DFT results

| Formula | System | Method | Remark | Result |
|---|---|---|---|---|
| the reaction SiCl4* → SiCl3* + Cl* on Si-terminated NbSi2(10-12) | - | RPBE//rev-vdW-DF2 | the reactant is unbound in this method, so this means little | forward activation barrier from the adsorbed reactant 0.76 eV |
| the reaction Al(CH3)3F* → Al(CH3)2F* + CH3* on Al-terminated RuAl(100) | - | r2SCAN+rVV10//rev-vdW-DF2 | the same calculation in rev-vdW-DF2 missed its lab check; the saddle has no imaginary mode on a rigid slab | forward activation barrier from the adsorbed reactant 0.15 eV |
| the reaction ring-C6* → chain-C6* on Si-terminated tetragonal WSi2(112) | chain-C6: a chain of bare carbon atoms, ring-C6: a ring of bare carbon atoms | RPBE//rev-vdW-DF2 | the surface itself rearranges; a pose that displaces a surface atom is lower | forward activation barrier from the adsorbed reactant 1.15 eV |
| the reaction C2H6* → C2H5* + H* on Mo(111) | - | r2SCAN+rVV10//rev-vdW-DF2 | the same calculation in rev-vdW-DF2 missed its lab check | forward activation barrier from the adsorbed reactant 0.59 eV; apparent activation energy relative to the gas-phase reactant 0.18 eV |
| reaction Ir(CO)* → Ir* + CO* on Ir(111) precovered with 5.8 CO per nm² | 1.03 nm² surface supercell | RPBE//rev-vdW-DF2 | - | forward activation barrier from the adsorbed reactant 1.12 eV; ΔE_a,app (covered − clean), with gas-phase reference states 0.87 eV |
| fragmentation of surface-bound Al(N(CH₃)₂)2I into the adsorbates Al(N(CH₃)₂)I and N(CH₃)₂ on γ-TiAl(110) terminated by aluminum | - | rev-vdW-DF2 | this method missed its lab check | forward activation barrier from the adsorbed reactant 0.77 eV; apparent activation energy relative to the gas-phase reactant -2.15 eV |
| CH₃N(CH₃)CH₂CHN(CH₂)CH₃* → CH₃N(CH₃)CH₂CHN(CH₂)CH₂* + H* on the Si-terminated NiSi₂(111) surface | - | r2SCAN+rVV10//rev-vdW-DF2 | the same calculation in rev-vdW-DF2 missed its lab check; the barrier may be too low, as DFT didn't follow the whole path | forward activation barrier from the adsorbed reactant 0.79 eV |
| dissociation step *CCHCHCHCC → *CCHCHCHC + *C on the (211) facet of Rh | - | rev-vdW-DF2 | this method missed its lab check | forward activation barrier from the adsorbed reactant 1.23 eV |
| ring cleavage of surface-bound cyclo[CCHCHCHCH] to give the open-chain species CHCHCHCCH* on Ru(101̄1) | - | optB88-vdW//rev-vdW-DF2 | the same calculation in rev-vdW-DF2 missed its lab check | forward activation barrier from the adsorbed reactant 0.49 eV |
| the reaction SiH2I2* → SiHI2* + H* on Si-terminated PtSi(011) (axes b < a < c) | - | r2SCAN+rVV10//rev-vdW-DF2 | the same calculation in rev-vdW-DF2 missed its lab check; the barrier may be too low, as DFT didn't follow the whole path | forward activation barrier from the adsorbed reactant 0.34 eV; apparent activation energy relative to the gas-phase reactant -0.30 eV |
| cyclo[CH₂CH₂CH₂CH₂CH](a) → cyclo[CH₂CH₂CH₂CHCH](a) + H(a) step on an Al₃Ta(110) slab with Al termination | - | r2SCAN+rVV10//rev-vdW-DF2 | the same calculation in rev-vdW-DF2 missed its lab check | forward activation barrier from the adsorbed reactant 1.10 eV |
| F atom transfer from adsorbed SiFI to the Si-terminated C54-TiSi₂(111) surface, leaving SiI* | - | optB88-vdW//rev-vdW-DF2 | the same calculation in rev-vdW-DF2 missed its lab check | forward activation barrier from the adsorbed reactant 0.81 eV |
| surface reaction Al(N(CH₃)₂)(acac)(ads) → Al(acac)(ads) + N(CH₃)₂(ads) on the Al/Co termination of CoAl(110) | acac: acetylacetonate | r2SCAN+rVV10//rev-vdW-DF2 | the same calculation in rev-vdW-DF2 missed its lab check; the slab's lower magnetic state isn't used | forward activation barrier from the adsorbed reactant 0.79 eV |
| bond-breaking step that turns adsorbed CH₃CHCH₂ into adsorbed CH₂CHCH₂ plus hydrogen adatom on Co/Si-terminated CoSi(100) | - | optB88-vdW//rev-vdW-DF2 | the same calculation in rev-vdW-DF2 missed its lab check | forward activation barrier from the adsorbed reactant 0.70 eV; apparent activation energy relative to the gas-phase reactant -0.59 eV |
| bond-breaking step that turns adsorbed SiHCH₂CHCH₂ into adsorbed SiCH₂CHCH₂ plus hydrogen adatom on Co/Si-terminated CoSi₂(110) | - | optB88-vdW//rev-vdW-DF2 | the same calculation in rev-vdW-DF2 missed its lab check; the surface itself rearranges; the saddle has no imaginary mode on a rigid slab | forward activation barrier from the adsorbed reactant 0.95 eV |
| elementary step SiH₂CH₃* → CH₃* + SiH₂* on Si-terminated RhSi(011) in the MnP structure (b < a < c setting) | - | r2SCAN+rVV10//rev-vdW-DF2 | the same calculation in rev-vdW-DF2 missed its lab check | forward activation barrier from the adsorbed reactant 0.80 eV |
| CH₃OH(ad) → CH₂OH(ad) + H(ad) on β-Mo₂N(001) (Mo/N-terminated) | - | rev-vdW-DF2 | this method missed its lab check | forward activation barrier from the adsorbed reactant 0.81 eV; apparent activation energy relative to the gas-phase reactant -0.18 eV |
| the reaction Ti(HN(CH3)2)(N(CH3)2)2(NH2)(Cp)* → Ti(N(CH3)2)2(NH2)(Cp)* + HN(CH3)2* on N/Ti-terminated TiN(100) | - | r2SCAN+rVV10//rev-vdW-DF2 | the same calculation in rev-vdW-DF2 missed its lab check | forward activation barrier from the adsorbed reactant 0.06 eV |
| bond-breaking step that turns adsorbed CH₃CH₂CH₂ into adsorbed CH₃CHCH₂ plus hydrogen adatom on Ni/Si-terminated NiSi(111) | - | rev-vdW-DF2 | this method missed its lab check; the barrier may be too low, as DFT didn't follow the whole path | forward activation barrier from the adsorbed reactant 1.42 eV |
| bond-breaking step that turns adsorbed CH₃CHCH₂ into adsorbed CH₃CHCH plus hydrogen adatom on Al/Rh-terminated RhAl(110) | - | RPBE//rev-vdW-DF2 | - | forward activation barrier from the adsorbed reactant 0.71 eV; apparent activation energy relative to the gas-phase reactant 0.51 eV |
| Ta(NH)F₃* → TaNF₃* + H* on the N-terminated ε-TaN(101̄1) surface | - | RPBE//rev-vdW-DF2 | - | forward activation barrier from the adsorbed reactant 1.22 eV |
| the reaction CH3CCHC* → CH2CCHC* + H* on Al/Ir-terminated IrAl(110) | - | RPBE//rev-vdW-DF2 | - | forward activation barrier from the adsorbed reactant 0.99 eV |
| H elimination from cyclo[C(CH₂CH₃)(SiH₃)CHCHCHCH]* to give cyclo[C(CH₂CH₃)(SiH₂)CHCHCHCH]* + H* on the Si-terminated (011) face of IrSi (b < a < c) | - | RPBE//rev-vdW-DF2 | a much lower path may exist; it probably has a faster way to split; only an estimate, as no saddle converged | forward activation barrier from the adsorbed reactant 1.44 eV; apparent activation energy relative to the gas-phase reactant 1.31 eV |
| the reaction (EtCp)* → cyclo[C(CHCH3)CHCHCHCH]* + H* on Co(0001) | - | r2SCAN+rVV10//rev-vdW-DF2 | the same calculation in rev-vdW-DF2 missed its lab check | forward activation barrier from the adsorbed reactant 0.54 eV |